Calculated properties

Crystal, Space group, System, Functional, Remark, ⁹¹Zr isotropic hyperfine coupling constant [MHz]
monoclinic ZrO2, P21/c, "Os on Zr's site, charge +1, spin 3/2, about C1 symmetry, nucleus: Zr with 7 O at 2.04 to 2.35 Å, 3.38 Å from the atom with the most spin", DD-PBE0 on HSE06 geometries, hardly checked against measurements for such a metal; the isotropic part is numerically unsure by about 3 MHz; the isotropic part lacks core polarization, -5.81